Calculated properties

Lu:HfO2 in the antipolar Pbca phase, 6.25 cation% Lu, with compensating V_O on 1.56% of O sites, polar-phase (111) in-plane lattice, ε_∥ = -2%, this phase in its lowest-energy epitaxial orientation, single quasirandom Hf30Lu2O63 supercell
functional: r2SCAN+rVV10
Bader charge of Lu (average): 2.19 e
Bader charge of Hf (average): 2.72 e
Bader charge of O (average): -1.37 e